First-principles data

compound & case & theory & remark & result \\
\hline
the reaction CH2C(CH2)CCH* → CH2C(CH)CCH* + H* on Ru/Si-terminated CsCl-type RuSi(110) & - & harmonic transition-state theory on RPBE//rev-vdW-DF2 & - & log10 of the forward rate constant in s⁻¹ at 200 °C 7.4; log10 of the forward rate constant in s⁻¹ at 300 °C 8.5; log10 of the forward rate constant in s⁻¹ at 400 °C 9.3; log10 of the reverse rate coefficient in s⁻¹ per surface site at 300 °C, for unit coverages of the reacting species 11.6 \\
nitrided SiO$_{2}$ film on a 4H-SiC(11$\bar{2}$0) substrate & N atom (bonded to 3 Si at 1.73 to 1.88 Å; 1.9 Å from the defect's centre; 0.9 Å into the 4H-SiC from the interface) at a Si dangling bond (backed by two C and one N) (charge -1; 0.4 Å into the 4H-SiC from the interface) in a stack & PBEsol ΔSCF on HSE06 geometries & atoms' shifts narrowly missed their lab check; one small model of the interface & N 1s chemical shift relative to the same atom in the absence of the defect -1.12 eV; N 1s chemical shift due to initial-state effects, relative to the same atom in the defect-free system -0.98 eV; final-state contribution to the N 1s core-level shift relative to the same atom without the defect -0.14 eV \\
the aqueous cleavage of the Si-N bond of SiF3-NHSiH3 (a cluster model of silicon nitride) by H3PO4 & 3 further explicit waters, etchant at 1 mol/L, associative path & DLPNO-CCSD(T)/CBS//B3LYP-D4 plus ωB97M-V/SMD solvation & this method missed its lab check; ωB97M-V's Si-N barriers are far below those from measured etch rates & Gibbs free energy of activation ΔG‡ at 25 °C for the greatest climb from the reactants or any previously reached minimum 43.4 kJ/mol; log10 of the Eyring rate constant per bond (s⁻¹) at 25 °C and 1 M etchant 5.2 \\
ligand redistribution Co(CH$_{2}$CHCH$_{2}$)(CO)$_{3}$(g) + SiH$_{2}$Cl$_{2}$(g) → CoCl(CO)$_{3}$(g) + SiH$_{2}$ClCH$_{2}$CHCH$_{2}$(g) & - & PBE0-D3(BJ)//ωB97X-D3(BJ) & not checked against measurements & molar reaction enthalpy Δ$_{r}$H at T = 298 K 19.7 kJ/mol \\
HfO$_{2}$:Zr in the polar orthorhombic phase at 50% cation substitution, the dopants filling adjacent (100) cation planes in turn & stress-free Hf$_{16}$Zr$_{16}$O$_{64}$ cell, monodomain, 1 = long axis, 3 = polarization direction with fluorite as the nonpolar reference & r2SCAN+rVV10 & not checked against measurements & stiffness matrix element C11 397 GPa; stiffness matrix element C22 403 GPa; stiffness matrix element C33 390 GPa; stiffness matrix element C23 130 GPa; stiffness matrix element C13 116 GPa; stiffness matrix element C12 154 GPa \\
reaction Ni(CH2CHCH2)(Cp)* → Ni(CH2CHCH2)* + (Cp)* on Ni/Si-terminated NiSi(111) precovered with 2.6 Si per nm² & slab cell with a surface area of 1.16 nm² & optB88-vdW//rev-vdW-DF2 & the same calculation in rev-vdW-DF2 missed its lab check on clean surfaces' barriers; DFT didn't follow the whole path & barrier height from the adsorbed reactant to the transition state 0.67 eV; transition-state level on the energy profile, with the gas-phase reactant as zero -1.13 eV \\
CH$_{3}$C(C)CHC(C)CH$_{3}$ on Ru(0001) with 9.8 preadsorbed O atoms per nm² & slab cell with a surface area of 1.02 nm² & rev-vdW-DF2 & - & net atoms-in-molecules (AIM) charge of the adsorbate -0.45 e; change in surface work function after adsorption -1.38 eV; highest harmonic wavenumber of the adsorbate 3067 cm⁻¹ \\
an adatom of Hf on free-standing monolayer 2H-MoSe2 & - & r2SCAN+rVV10 & the same atoms are lower as another defect; not checked against measurements & binding energy of the free neutral atom to the sheet (positive if bound) 2.45 eV \\